Task: estimate the r²SCAN on r²SCAN+rVV10 geometries result for the reaction Ti-O + H2O → Ti-OH + H-O of one molecule with one Ti-O bond in non-crystalline SrTiO3 (at one 1.96 Å bond picked for a low product, with the attacked Ti bonded to 5 O, and the leaving O to 2 Ti and 1 Sr at angles of 103° and 121° to the bond) (remark: the same calculation in r2SCAN+rVV10 missed its lab check on reaction energies; a learned potential made the glass; other bonds change too; the search is unsure in glasses with a metal; the attacked bond doesn't fully break).
Answer: reaction energy relative to the gas-phase molecule and the pristine glass (negative = exothermic) -1.14 eV

Q: What does r²SCAN+rVV10//rev-vdW-DF2 give for the reaction CH3* → CH2* + H* on Si-terminated HfSi(210) (axes b < c < a) (remark: not checked against measurements)?
A: The reaction energy with each species adsorbed separately is -0.17 eV.

Task: estimate the rev-vdW-DF2//r²SCAN+rVV10 result for the etch step (*O)2(*SiF)SiF + F2(g) → (*O)2SiF2 + *SiF2 (F2 breaking the Si-Si dimer bond; O inserted in two of its back bonds) on F-terminated Si(100)-(2×1) (one F per dimer atom) (1.18 nm² cell) (remark: not checked against measurements).
Answer: product energy minus the sum of the isolated reactant energies -8.46 eV

Q: What does rev-vdW-DF2 give for the reaction SiH3OH* → SiH3* + OH* on Mo(321) (remark: not checked against measurements)?
A: The reaction energy with each species adsorbed separately is -1.21 eV.

Task: estimate the r²SCAN+rVV10//rev-vdW-DF2 result for the reaction Si(CH3)(N(C(CH3)(NCH(CH3)2))(CH(CH3)2))* → SiN(C(CH3)(NCH(CH3)2))(CH(CH3)2)* + CH3* on Cu(111) (remark: not checked against measurements).
Answer: reaction energy with each species adsorbed separately 0.51 eV

Task: estimate the HSE06-D3(BJ)//r²SCAN+rVV10 result for the reaction [C4H11N]* + HfCl4 → [C4H11N]·HfCl4* at a full inhibitor layer of butylamine (bound by BuNH2 → C4H11N*; 1.7 per nm²) on amorphous Si3N4 with 4.3 NH2 and 4.3 NH per 100 Å² of surface (1.16 nm² cell) (remark: not checked against measurements; its edge-sharing tetrahedra may be unusually reactive; one patch of a glass that a learned potential made; the reference layer relaxed to a lower form; the slab has a lower form).
Answer: reaction energy from the separated reactants to the adsorbed products -1.66 eV

Task: estimate the rev-vdW-DF2 result for CH2C(C)C(C)CH2O* → CH2C(C)C(C)CH2* + O* on Ru(0001) (remark: not checked against measurements).
Answer: reaction energy with each species adsorbed separately -1.21 eV

Task: estimate the RPBE//rev-vdW-DF2 result for the reaction Ta(NH3)Br* → Ta(NH2)Br* + H* on N-terminated ε-TaN(10-11) (remark: this method puts whole depositions too far uphill).
Answer: reaction energy with each species adsorbed separately -1.38 eV

Task: estimate the r²SCAN+rVV10//rev-vdW-DF2 result for the elementary step CH3CH* + * → CH2CH* + H* on NiSi2(111) with Si termination (remark: not checked against measurements).
Answer: reaction energy with each species adsorbed separately -0.16 eV

Q: What does optB88-vdW//rev-vdW-DF2 give for the elementary step AlH2(CH3)* → AlH2* + CH3* on θ-CuAl2(001) with Al termination (remark: this method puts whole depositions too far uphill)?
A: The reaction energy with each species adsorbed separately is 0.18 eV.

Q: What does r²SCAN+rVV10//rev-vdW-DF2 give for Nb(CH3)2Cl(ads) → Nb(CH3)Cl(ads) + CH3(ads) on NbSi2(10-12) with Si termination (remark: this method puts whole depositions too far uphill; the surface itself rearranges)?
A: The reaction energy with each species adsorbed separately is -0.70 eV.

Task: estimate the r²SCAN+rVV10//rev-vdW-DF2 result for W(OH)* dissociation to W* + OH* over the Si-terminated tetragonal WSi2(112) slab (remark: this method puts whole depositions too far uphill).
Answer: reaction energy with each species adsorbed separately 0.62 eV

Task: estimate the optB88-vdW//r²SCAN+rVV10 result for the reaction O-H* + SiH(NMe2)3 → O-SiH(NMe2)2* + HNMe2 (SiH(NMe2)3 = tris(dimethylamino)silane) on methyl-terminated amorphous SiO2 with residual OH (2.8 Si-CH3 and 1.4 OH per nm²), a model of SiOCH (1.45 nm² cell) (remark: not checked against measurements; one patch of a glass that a learned potential made; the slab may have a lower form).
Answer: energy of the separated products relative to the separated reactants -1.12 eV

Q: What does optB88-vdW//rev-vdW-DF2 give for the dissociation step *CH2NH → *CH2 + *NH on the (110) facet of W (remark: not checked against measurements)?
A: The reaction energy with each species adsorbed separately is -1.14 eV.

Task: estimate the HSE06-D3(BJ)//r²SCAN+rVV10 result for the reaction O-H* + butanal → O-(butanal·H)* on hydroxylated monoclinic ZrO2(-111), with 4.5 bridging OH per nm² (1.33 nm² cell) (remark: not checked against measurements).
Answer: reaction energy from the separated reactants to the adsorbed products -0.75 eV

Task: estimate the RPBE//rev-vdW-DF2 result for the dissociation step MoO(H2O)(NH)(ad) → MoO(NH)(ad) + H2O(ad) on β-Mo2N(001) with mixed Mo/N termination (remark: this method puts whole depositions too far uphill).
Answer: reaction energy with each species adsorbed separately 0.05 eV

Q: What does r²SCAN+rVV10//rev-vdW-DF2 give for the surface step cyclo[CH(SiCl)CHCHCHCH]* → (Cp)* + SiCl* on the Ru/Si-terminated CsCl-type RuSi(110) surface (remark: not checked against measurements)?
A: The reaction energy with each species adsorbed separately is 0.48 eV.

Q: What does r²SCAN+rVV10//rev-vdW-DF2 give for CH2CH* → CH2C* + H* on Ir(211) (remark: not checked against measurements)?
A: The reaction energy with each species adsorbed separately is -0.26 eV.

Task: estimate the r²SCAN+rVV10 result for the reaction H* + Br* → HBr(g) (recombinative desorption) at neighbouring atoms of two dimers in one row (Si-H and Ge-Br) on otherwise H-terminated Si(001)-(2×1) (2.36 nm² cell) (remark: not checked against measurements).
Answer: net reaction energy to the desorbed, separated products 2.87 eV

Q: What does RPBE//rev-vdW-DF2 give for the dissociation step CH2C(ad) → CH2(ad) + C(ad) on δ-Ni2Si(100) with nickel termination (unit cell with b < a < c) (remark: not checked against measurements)?
A: The reaction energy with each species adsorbed separately is 1.15 eV.

Task: estimate the optB88-vdW//rev-vdW-DF2 result for the reaction TiCpCl3* + H* → TiCl3* + CpH* on N/Ti-terminated TiN(100) (remark: this method puts whole depositions too far uphill).
Answer: reaction energy with each species adsorbed separately -0.08 eV

Q: What does RPBE//rev-vdW-DF2 give for the reaction SiF2* → SiF* + F* on Si-terminated tetragonal MoSi2(112) (remark: not checked against measurements; the surface itself rearranges)?
A: The reaction energy with each species adsorbed separately is -0.19 eV.

Task: estimate the optB88-vdW//rev-vdW-DF2 result for the reaction Rh(CH2CHCH)(CO)2* → Rh(CO)2* + CH2CHCH* on Rh(211) (remark: this method puts whole depositions too far uphill).
Answer: reaction energy with each species adsorbed separately 0.04 eV

Q: What does HSE06-D3(BJ)//r²SCAN+rVV10 give for the reaction SnCl4 → SnCl3* + Cl* on buckled-dimer p(2×2) phase of the clean (100) face of germanium (1.28 nm² cell) (remark: not checked against measurements)?
A: The reaction energy from the separated reactants to the adsorbed products is -2.76 eV.

Q: What does RPBE//rev-vdW-DF2 give for SiH3N(CH3)2(ads) → N(CH3)2(ads) + SiH3(ads) on TiSi(210) (Si termination, cell axes b < c < a) (remark: not checked against measurements)?
A: The reaction energy with each species adsorbed separately is 0.12 eV.

Task: estimate the r²SCAN+rVV10//rev-vdW-DF2 result for the reaction H2* + Br* → HBr* + H* on Si-terminated TaSi2(10-12) (remark: not checked against measurements).
Answer: reaction energy with each species adsorbed separately 0.90 eV

Q: What does optB88-vdW//rev-vdW-DF2 give for the reaction TiI2* → TiI* + I* on Si-terminated C49-TiSi2(021) (axes a < c < b) (remark: this method puts whole depositions too far uphill)?
A: The reaction energy with each species adsorbed separately is -0.18 eV.

Task: estimate the optB88-vdW//r²SCAN+rVV10 result for the reaction O-H* + HfCp(NMe2)3 → O-Hf(C5H5)(NMe2)2* + HNMe2 (HfCp(NMe2)3 = (cyclopentadienyl)tris(dimethylamido)hafnium) at a full inhibitor layer of acetic acid (bound by AcOH + OH* → C2H3O2* + H2O; 6.7 per nm²), less one molecule per cell, on amorphous HfO2 with 6.7 OH/nm² (1.19 nm² cell) (remark: not checked against measurements; a surface atom is drawn up, over an unknown barrier; one patch of a glass that a learned potential made; other bonds change too).
Answer: reaction energy from the separated reactants to the adsorbed products -1.00 eV

Task: estimate the r²SCAN+rVV10//rev-vdW-DF2 result for the elementary step *CoH → *Co + *H on the Si-terminated (111) surface of CoSi2 (remark: this method puts whole depositions too far uphill).
Answer: reaction energy with each species adsorbed separately -0.40 eV

Q: What does optB88-vdW//rev-vdW-DF2 give for the decomposition of chemisorbed or physisorbed SiF2CH3 to surface-bound SiFCH3 and F on Co/Si-terminated CoSi(100) (remark: not checked against measurements)?
A: The reaction energy with each species adsorbed separately is 0.53 eV.

Task: estimate the optB88-vdW//rev-vdW-DF2 result for scission of surface-bound CH3C(CH)NC(CH3)N into surface-bound CH3C(CH)N and CH3CN on the Al/Ni termination of NiAl(110) (remark: not checked against measurements).
Answer: reaction energy with each species adsorbed separately 0.35 eV

Task: estimate the RPBE//r²SCAN+rVV10 result for the etch step *AlCl + *Cl → AlCl2(g) (the Al is an adatom, and takes Cl from the terrace) on RuAl(110) with 4.0 Cl per nm² on its terrace (1.00 nm² cell) (remark: not checked against measurements; its electronic state is in doubt; r2SCAN+rVV10's magnetism here may be an artefact; the open-shell product is less sure).
Answer: energy change of reaction through to fully separated products 2.71 eV, energy change on desorption of the gaseous product 2.67 eV and product desorption energy from the most stable adsorption geometry found 2.65 eV